Calculated properties

TiV6Mo5 (Cmmm), (010) surface, 12.9 Å film | r²SCAN | DOS near EF (about ±0.2 eV) 1.107 states/eV per atom
Lu2Ni2In, thin (100)-oriented layer, thickness ≈ 7 Å, Sc substituted for the outermost Lu | r²SCAN | DOS near EF (about ±0.2 eV) 0.615 states/eV per atom
(0001)-oriented Ta2Nb5 surface (No. 166), 6.6 Å thick film | r²SCAN | DOS near EF (about ±0.2 eV) 1.082 states/eV per atom
BaMnP (P4/nmm) | PBEsol+SOC | DOS near EF (about ±0.2 eV) 0.654 states/eV per atom | highest spin moment of any atom 1.593 μ_B | maximum absolute m_orb over all atomic sites 0.025 μ_B
(110)-oriented RuCoGaGe surface (No. 216), 4.2 Å thick film | r²SCAN+rVV10 | DOS near EF (about ±0.2 eV) 0.619 states/eV per atom | spin polarisation near the Fermi level -42.03 % | highest spin moment of any atom 1.408 μ_B
HfTiAg2 (No. 99) | r²SCAN-L | DOS near EF (about ±0.2 eV) 0.590 states/eV per atom | mean Fermi speed 3.865 10⁵ m/s
BaY2Ag3, thin (110)-oriented layer, around 8 Å in thickness, indices relative to the ordered structure's axes, outermost Ba exchanged for Sr | r²SCAN | DOS near EF (about ±0.2 eV) 0.992 states/eV per atom
(111)-oriented Se surface (No. 221), 12.9 Å thick film | vdW-DF3-opt1 (remark: doubtful) | DOS near EF (about ±0.2 eV) 0.442 states/eV per atom
(10-11)-oriented AlB2-type CrB2 surface, 3.9 Å thick film | GGA-PBEsol | DOS near EF (about ±0.2 eV) 0.487 states/eV per atom | spin polarisation near the Fermi level 12.40 % | highest spin moment of any atom 0.691 μ_B
(100)-oriented TaTi2Si3 surface (No. 10), 5.6 Å thick film | HSE | DOS near EF (about ±0.2 eV) 0.484 states/eV per atom
(110)-oriented Nb3In surface (No. 123), 7.2 Å thick film | r²SCAN | DOS near EF (about ±0.2 eV) 0.945 states/eV per atom
Sr4RhAg2, (110) film, about 13 Å thick (on the ordered crystal's own axes), with Ba for the outermost Sr | r²SCAN | DOS near EF (about ±0.2 eV) 0.641 states/eV per atom